Simulation summary

According to DFT (PBEsol), NiRh6Co (I4/mmm) has a density of 11.88 g/cm³, a mean distance to the nearest neighbour of 2.624 Å, a lattice constant a of 7.435 Å, a lattice constant c of 7.437 Å and a mean distance from the Ni site to its 12 nearest neighbours of 2.631 Å. At the r2SCAN+D3(BJ) level, InAuF5 (P4/n) shows a density of 6.463 g/cm³, a mean distance to the nearest neighbour of 2.008 Å, a lattice constant a of 7.133 Å, a lattice constant c of 4.108 Å and a mean distance from the In site to its 4 nearest neighbours of 1.993 Å. According to DFT (PBEsol), ScPd5Ge2 (Immm) has a density of 9.327 g/cm³, a mean distance to the nearest neighbour of 2.487 Å, a lattice constant a of 3.566 Å, a lattice constant b of 7.237 Å and a mean distance from the Sc site to its 20 nearest neighbours of 3.350 Å. At the r2SCAN meta-GGA level, Zn2MgS2Se (I4mm) shows a density of 4.407 g/cm³, a mean distance to the nearest neighbour of 2.415 Å, a lattice constant a of 3.545 Å, a lattice constant c of 17.88 Å and a mean distance from the Zn site to its 6 nearest neighbours of 2.695 Å. According to r2SCAN meta-GGA, V3Mn2Al (P4/mmm) has a density of 6.449 g/cm³, a mean distance to the nearest neighbour of 2.488 Å, a lattice constant a of 2.866 Å, a lattice constant c of 9.081 Å and a mean distance from the Mn site to its 14 nearest neighbours of 2.652 Å. According to DFT (PBEsol), AlCoGe (P4/nmm) has a density of 6.335 g/cm³, a mean distance to the nearest neighbour of 2.446 Å, a lattice constant a of 3.884 Å, a lattice constant c of 5.511 Å and a mean distance from the Al site to its 10 nearest neighbours of 2.637 Å. According to r2SCAN+D3(BJ), TaNbTe4 (R3m) has a density of 8.107 g/cm³, a mean distance to the nearest neighbour of 2.791 Å, a lattice constant a of 3.685 Å, a lattice constant c of 40.98 Å and a mean distance from the Te site to its 3 nearest neighbours of 2.792 Å. At the HSE06+D3 level, C7H4BrNS (P2_1) shows a density of 1.930 g/cm³, a mean distance to the nearest neighbour of 1.255 Å, a lattice constant a of 4.032 Å, a lattice constant b of 9.716 Å, a lattice constant c of 9.486 Å and a β of the conventional cell of 97.51 °. At the r2SCAN+rVV10 level, ordered PbSe0.5Te0.5 (Pmn2_1) shows a density of 8.066 g/cm³, a mean distance to the nearest neighbour of 3.064 Å, a lattice constant a of 4.473 Å, a lattice constant b of 12.65 Å, a lattice constant c of 4.519 Å and a mean distance from the Pb site to its 3 nearest neighbours of 3.079 Å. According to r2SCAN meta-GGA, Ag4Mo (I4/mmm) has a density of 10.49 g/cm³, a mean distance to the nearest neighbour of 2.764 Å, a lattice constant a of 2.764 Å, a lattice constant c of 21.86 Å and a mean distance from the Ag site to its 12 nearest neighbours of 2.877 Å. According to r2SCAN meta-GGA, Rb2KIn3Sb2 (R-3m) has a density of 4.692 g/cm³, a mean distance to the nearest neighbour of 3.338 Å, a lattice constant a of 6.149 Å, a lattice constant c of 25.87 Å and a mean distance from the In site to its 2 nearest neighbours of 3.075 Å. According to DFT (PBEsol), MnAg2BaO4 (I222) has a density of 6.706 g/cm³, a mean distance to the nearest neighbour of 2.025 Å, a lattice constant a of 5.455 Å, a lattice constant b of 6.102 Å, a lattice constant c of 7.022 Å and a mean distance from the O site to its 3 nearest neighbours of 2.115 Å. At the DFT (PBEsol) level, MnFe (P4/mmm) (remark: doubtful) shows a density of 9.115 g/cm³, a mean distance to the nearest neighbour of 2.424 Å, a lattice constant a of 2.424 Å, a lattice constant c of 3.434 Å and a shortest distance from Fe to another atom of 2.424 Å. At the r2SCAN meta-GGA level, MoWB4 (R3m) shows a density of 9.776 g/cm³ and a mean distance to the nearest neighbour of 1.935 Å. According to rev-vdW-DF2, La4O4IBr3 (I4mm) has a density of 6.015 g/cm³, a mean distance to the nearest neighbour of 2.700 Å, a lattice constant a of 5.833 Å, a lattice constant c of 16.01 Å and a mean distance from the La site to its 4 nearest neighbours of 2.388 Å. According to r2SCAN meta-GGA, Ge2Sb2Te3S2 (Cm) has a density of 5.250 g/cm³, a mean distance to the nearest neighbour of 2.631 Å, a lattice constant a of 13.17 Å, a lattice constant b of 5.855 Å, a lattice constant c of 9.484 Å and a β of the conventional cell of 133.7 °. According to r2SCAN meta-GGA, Hg2Ge2As3P (C2) has a density of 6.761 g/cm³, a mean distance to the nearest neighbour of 2.438 Å, a lattice constant a of 12.67 Å, a lattice constant b of 5.926 Å, a lattice constant c of 5.898 Å and a β of the conventional cell of 117.1 °. At the r2SCAN meta-GGA level, Ti4FeNi3 (P4/mmm) shows a density of 6.658 g/cm³, a mean distance to the nearest neighbour of 2.570 Å, a lattice constant a of 2.951 Å, a lattice constant c of 12.12 Å and a mean distance from the Ni site to its 12 nearest neighbours of 2.709 Å. At the r2SCAN meta-GGA level, Ir3ZrGe4 (Pm) shows a density of 11.84 g/cm³, a mean distance to the nearest neighbour of 2.507 Å, a lattice constant a of 5.705 Å, a lattice constant b of 3.820 Å, a lattice constant c of 6.170 Å and a β of the conventional cell of 90.33 °. According to r2SCAN meta-GGA, B4NPSb2 (R3m) has a density of 5.030 g/cm³, a mean distance to the nearest neighbour of 1.930 Å, a lattice constant a of 3.401 Å, a lattice constant c of 32.79 Å and a mean distance from the B site to its first shell of neighbours of 2.061 Å. At the r2SCAN meta-GGA level, ordered Pb3Cd2Se2Te0.5S2.5 (Pm) shows a density of 7.350 g/cm³, a mean distance to the nearest neighbour of 2.882 Å, a lattice constant a of 7.273 Å, a lattice constant b of 4.175 Å, a lattice constant c of 17.26 Å and a β of the conventional cell of 98.25 °. At the DFT (PBEsol) level, Co3Fe4Mn (Pmm2) (remark: doubtful) shows a density of 9.334 g/cm³, a mean distance to the nearest neighbour of 2.388 Å, a lattice constant a of 2.428 Å, a lattice constant b of 7.888 Å, a lattice constant c of 4.227 Å and a mean distance from the Co site to its 12 nearest neighbours of 2.434 Å. According to DFT (PBEsol), CoRh6Pd (P4/mmm) has a density of 12.20 g/cm³, a mean distance to the nearest neighbour of 2.626 Å, a lattice constant a of 5.328 Å, a lattice constant c of 3.753 Å and a mean distance from the Pd site to its 12 nearest neighbours of 2.682 Å. According to HSE06+D3, selenium trioxide (Ama2) has a density of 3.435 g/cm³, a mean distance to the nearest neighbour of 1.627 Å, a lattice constant a of 5.188 Å, a lattice constant b of 9.447 Å, a lattice constant c of 5.010 Å and a mean distance from the Se site to its 2 nearest neighbours of 1.579 Å. Experimentally, SeO3 (tetragonal, P-421c) has a density of 3.44 g/cm³ (298 K). At the r2SCAN meta-GGA level, HfCr3Al2C2 (P3m1) shows a density of 7.010 g/cm³, a mean distance to the nearest neighbour of 2.173 Å, a lattice constant a of 2.940 Å, a lattice constant c of 13.05 Å and a mean distance from the Hf site to its 3 nearest neighbours of 2.221 Å. At the r2SCAN meta-GGA level, Mo3Nb3SiGe (R3) shows a density of 8.814 g/cm³, a mean distance to the nearest neighbour of 2.565 Å, a lattice constant a of 7.080 Å, a lattice constant c of 8.687 Å and a mean distance from the Si site to its 12 nearest neighbours of 2.797 Å. At the r2SCAN meta-GGA level, Ga5N4As (R3m) shows a density of 5.976 g/cm³, a mean distance to the nearest neighbour of 1.994 Å, a lattice constant a of 3.326 Å, a lattice constant c of 41.72 Å and a mean distance from the As site to its 4 nearest neighbours of 2.331 Å. According to r2SCAN meta-GGA, CrAsS2 (C2/m) has a density of 4.117 g/cm³, a mean distance to the nearest neighbour of 2.406 Å, a lattice constant a of 5.893 Å, a lattice constant b of 3.401 Å, a lattice constant c of 7.934 Å and a β of the conventional cell of 104.3 °. At the r2SCAN meta-GGA level, A15 trichromium silicide (ε_biax = +1% in the (001) plane) shows a density of 6.737 g/cm³, a mean distance to the nearest neighbour of 2.308 Å, a shortest distance from Cr to its first shell of neighbours of 2.224 Å, a longest distance from Cr to its first shell of neighbours of 2.759 Å and a strain normal to the (001) plane of -0.563 %. When unstrained Cr3Si (Pm-3n) is measured, the density is 6.4 g/cm³. According to DFT (PBEsol), Ga8CuMnRh6 (I4/mmm) has a density of 10.05 g/cm³, a mean distance to the nearest neighbour of 2.567 Å, a lattice constant a of 4.167 Å, a lattice constant c of 24.62 Å and a mean distance from the Mn site to its 8 nearest neighbours of 2.585 Å. At the HSE06 hybrid DFT level, antifluorite magnesium germanide (Fm-3m) (uniaxial [001] strain of -1%) shows a density of 3.134 g/cm³, a mean distance to the nearest neighbour of 2.753 Å, a shortest distance from Mg to its first shell of neighbours of 2.753 Å, a longest distance from Mg to its first shell of neighbours of 2.753 Å and a mean transverse strain of 0.101 %. When unstrained Mg2Ge (Fm-3m) is measured, the density is 3.086 g/cm³. At the r2SCAN meta-GGA level, La2PtAuGa4Al8 (I4/mmm) shows a density of 6.316 g/cm³, a mean distance to the nearest neighbour of 2.615 Å, a lattice constant a of 6.106 Å, a lattice constant c of 16.42 Å and a mean distance from the Au site to its 8 nearest neighbours of 2.613 Å.